Calculated properties

Q: What does transition-state theory on optB88-vdW//r²SCAN+rVV10 give for MoCl5 adsorbed on a full inhibitor layer of bis(dimethylamino)dimethylsilane (bound by SiMe2(NMe2)2 + H* → SiC4H12N* + C2H7N; 2.0 per nm²) on amorphous MoO3 with an OH density of 4.1 nm⁻², as a model of native Mo oxide (1.46 nm² cell) (remark: not checked against measurements; a structure isn't fully relaxed; one patch of a glass that a learned potential made; with estimated vibrations)?
A: The Arrhenius parameter Ea of molecular desorption at 400 °C is 0.84 eV, the log10 of the rate coefficient for molecular desorption in s⁻¹ at 250 °C is 10.2, the log10 of the rate coefficient for molecular desorption in s⁻¹ at 400 °C is 12.0 and the log10 of the rate coefficient for molecular desorption in s⁻¹ at 550 °C is 13.2.

Q: What does transition-state theory on optB88-vdW//r²SCAN+rVV10 give for tetrakis(dimethylamido)hafnium adsorbed on a full inhibitor layer of isopropanol (bound by iPrOH + OH* → C3H7O* + H2O; 5.0 per nm²) on a-HfO2 with an OH site density of 6.7 sites/nm² (1.19 nm² cell) (remark: not checked against measurements; one patch of a glass that a learned potential made; with estimated vibrations)?
A: The log10 of the rate coefficient for molecular desorption in s⁻¹ at 150 °C is 8.6, the log10 of the rate coefficient for molecular desorption in s⁻¹ at 250 °C is 10.6 and the log10 of the rate coefficient for molecular desorption in s⁻¹ at 350 °C is 11.9.